{"compound": "fluorite calcium difluoride", "method": "PBE", "hole mass (harmonic mean over directions) [m_e]": 1.849}
{"compound": "trigonal Bi5AsSe3Te3", "space_group": "P3m1", "method": "LDA", "remark": "doubtful: the gap is so narrow that the bands may be inverted", "hole mass (harmonic mean over directions) [m_e]": 0.262}
{"compound": "boehmite (HAlO2)", "space_group": "Cmc2_1", "system": "(010)-plane biaxial strain: -0.8%", "method": "PBE+D3(BJ)", "hole mass (harmonic mean over directions) [m_e]": 1.231, "energy relative to the unstrained cell [meV/atom]": 1.400, "mean in-plane stress, positive in tension [GPa]": -3.119}
{"compound": "α-quartz silicon(IV) oxide", "space_group": "P3_121", "system": "(0001)-plane biaxial strain: -1.2%", "method": "r2SCAN", "remark": "doubtful", "hole mass (harmonic mean over directions) [m_e]": 3.282}